DFT results

With r2SCAN, we obtain for KCuP3 (Cmmm) a −Re(ε)/Im(ε) at a wavelength of 633 nm of 0.00, a R at 633 nm of 21 %, a luminous transmittance in daylight (10 nm film) of 82 %, a difference in reflectivity between polarization directions at a wavelength of 633 nm of 16 points and a redness minus yellowness (a* − b*) of 24.